Simulation summary

r2SCAN predicts that a V_{Pt}⁰ center in intermetallic Ti2PtAl3 (No. 65) (cell size N_atoms = 36) has a density of states N(E) averaged over approximately E_F ± 0.4 eV of 0.629 states/eV per atom.

HSEsol predicts that a (101)-oriented surface of lanthanum titanium antimonide LaTiSb2 (No. 129) (slab thickness = 11.9 Å) has a calculated band gap E_g of 0.0 eV.

PBEsol predicts that a V_{Ga}⁰ center in zirconium gold gallium nitride Zr4AuGaN2 (No. 187) (cell size N_atoms = 32) has a density of states N(E) averaged over approximately E_F ± 0.4 eV of 0.593 states/eV per atom.

r2SCAN+D3(BJ) predicts that P substituting for O (1-fold site) in Bi2TiO5 (Cmc21) (1 in 20) (remark: doubtful: it includes the strain energy of another functional's geometry) has a substitution energy of 5.7 eV.

HSE06 predicts that a (0001)-oriented surface of intermetallic Sc4Ir3 (No. 166) (slab thickness = 21.9 Å) (remark: doubtful: it includes the strain energy of another functional's geometry) has a surface energy per unit area of 1.1 J/m2.

LDA predicts that a (100)-oriented surface of intermetallic BaMgAg (No. 139) (slab thickness = 4.7 Å) has a WF of 2.8 eV.

r2SCAN+rVV10 predicts that a C_{i}⁰ center in iridium palladium nickel silicide IrPd3Ni4Si8 (No. 8) (cell size N_atoms = 32) has a density of states N(E) averaged over approximately E_F ± 0.4 eV of 0.283 states/eV per atom.

TM gives an ultrathin sheet of Sn2TeS6 (No. 162) (number of layers: 4) an EA of 4.9 eV.